Computed values

Q: What does GGA-PBE give for ordered Sn0.3Ge0.4Si0.3 (space group Cm) (biaxially strained by +0.8% in the (100) plane)?
A: The energy relative to the unstrained structure is 1.198 meV atom⁻¹ and the average in-plane normal stress (+ tensile, − compressive) is 0.973 GPa.